Calculated properties

[DD-PBE0 on HSE06 geometries] 4H-carborundum, Mg incorporated on the Si sublattice neighboring vanadium incorporated on the Si sublattice, 4H polytype, charge 0, spin 1/2, on the hexagonal site of Si and the quasi-cubic site of Si, about C1 symmetry, nucleus: C with 4 Si at 1.88 to 1.90 Å, 2.89 Å from the atom with the most spin: isotropic ¹³C hyperfine coupling constant = 10.6 MHz, anisotropic ¹³C HFC A_aniso (A∥ = A_iso + 2A_aniso) = 9.37 MHz, site spin magnetisation (Voronoi-cell integration) = 0.082 electrons
[r2SCAN on HSE06 geometries] diamond (carbon), substitutional Ru, charge -1, spin 1/2, about C3v symmetry, nucleus: C with 4 C at 1.52 to 1.55 Å, 3.8 Å from the atom with the most spin, mean of 3 alike (remark: in a test radical the isotropic part was over 25% off the all-electron value): isotropic ¹³C hyperfine coupling constant = 50.2 MHz, anisotropic ¹³C HFC A_aniso (A∥ = A_iso + 2A_aniso) = 2.18 MHz